DFT results

r2SCAN on HSE06 geometries run on bixbyite In2O3 (Ia-3), interstitial O, charge -1, spin 1/2, about C1 symmetry, nucleus: In with 7 O at 2.14 to 2.38 Å, 2.38 Å from the atom with the most spin (remark: this charge is never the stable one) finished: CQ(¹¹⁵In) = 156 MHz, Voronoi spin population of the atom = 0.001 electrons
r2SCAN on HSE06 geometries run on monoclinic ZnGaInO4 (P2/m, monoclinic), complex formed by interstitial O and Al replacing Ga, Ga and Zn ordered in rows, charge +1, spin 1/2, about Cs symmetry, nucleus: In with 6 O at 2.16 to 2.24 Å, 4.62 Å from the atom with the most spin finished: CQ(¹¹⁵In) = 176 MHz, Voronoi spin population of the atom = -0.001 electrons